Calculated properties

- rhombohedral YCu3Se3 (R-3, #148): r²SCAN compression modulus 67 GPa
- RbPdThS3 (P21/m): r2SCAN+rVV10 formation energy from the elements -1.58 eV/atom
- triclinic Zn2Ga5Al4 (P-1, #2): r²SCAN main component V_zz of the EFG tensor at Zn -0.82 ×10²¹ V/m², asymmetry parameter η of the Zn EFG tensor 0.57, abs(C_Q) for Zn 2.43 MHz, max. NQR freq. (Zn) 0.690 MHz
- monoclinic Lu(IO3)3 (P2_1/c, #14): r²SCAN effective mass of holes at 11° to the a-axis 6.0 m_0, hole effective mass along the b axis 12 m_0, m_h* (11° from c*) 16 m_0
- Sc4Ir3Ga (P4/mmm): r²SCAN σ_abs/V for a small spherical nanoparticle in water at λ = 400–700 nm 20 μm²/μm³, σ_abs/V for a small spherical nanoparticle in water at λ = 700–1350 nm 4.7 μm²/μm³
- tetragonal Zn6Sb (P4/mmm, #123): r²SCAN average Bader volume of Zn 15.3 Å³, average Bader volume of Sb 29.4 Å³
- tetragonal KAu4In2 (I4/mcm, #140): r²SCAN bare plasma frequency ω_pl 5.11 eV, rms band velocity at the Fermi level 9.31 ×10⁵ m/s, ρλ 18.7 ×10⁻¹⁶ Ω m², smallest intraband plasma frequency 4.01 eV, largest intraband plasma frequency 6.79 eV, ρ_0λ along the best axis 11.0 ×10⁻¹⁶ Ω m²
- hexagonal ordered BaAgAs0.5P0.5 (P-6m2, #187): r2SCAN+rVV10 main component V_zz of the EFG tensor at Ba -2.44 ×10²¹ V/m², asymmetry parameter η of the Ba EFG tensor 0.00, abs(C_Q) for Ba 13.9 MHz, max. NQR freq. (Ba) 6.95 MHz, main component V_zz of the EFG tensor at As -9.62 ×10²¹ V/m², asymmetry parameter η of the As EFG tensor 0.00
- BaY2O4 (Cmcm): r2SCAN shifted to the HSE06 gap n_∞ 1.94, high-frequency dielectric constant 3.76, refractive index n (λ = 589 nm) 1.97, optical anisotropy Δn in the long-wavelength limit 0.045, birefringence at 589 nm 0.050, V-number 41
- rhombohedral Fr2VI6 (R-3m, #166): r2SCAN+U+rVV10 main component V_zz of the EFG tensor at Fr 0.67 ×10²¹ V/m², asymmetry parameter η of the Fr EFG tensor 0.00, main component V_zz of the EFG tensor at V 7.00 ×10²¹ V/m², asymmetry parameter η of the V EFG tensor 0.00, abs(C_Q) for V 8.80 MHz, max. NQR freq. (V) 1.89 MHz
- rhombohedral SrCa6 (R-3, #148): r²SCAN density 1.74 g/cm3
- orthorhombic LaPdZn2Si (Imm2, #44): r²SCAN formation energy from the elements -0.65 eV/atom